First-principles data

- perovskite-phase BaTiO3 with Zr occupying 1 of the Ti sites in 8 formula units, unstressed R3m structure, pseudo-cubic axes ordered a ≤ b ≤ c: PBEsol on r2SCAN+rVV10 geometries (remark: not checked against measurements) mean Born effective charge Z*_aa of Zr 6.69 e, average Born effective charge of Zr along the b axis 6.69 e, site-averaged BEC of Zr along c 6.69 e, mean Born effective charge Z*_aa of O -2.96 e, average Born effective charge of O along the b axis -2.96 e, site-averaged BEC of O along c -2.96 e
- perovskite-phase CaTiO3 with Zr occupying 4 of the Ti sites in 8 formula units, one quasirandom arrangement, vanishing stress tensor, sp. gr. P1, pseudocubic directions labeled so that a ≤ b ≤ c: PBEsol on r2SCAN+rVV10 geometries (remark: not checked against measurements) mean Born effective charge Z*_aa of Zr 6.04 e, average Born effective charge of Zr along the b axis 6.13 e, site-averaged BEC of Zr along c 6.08 e, mean Born effective charge Z*_aa of O -2.78 e, average Born effective charge of O along the b axis -2.83 e, site-averaged BEC of O along c -2.82 e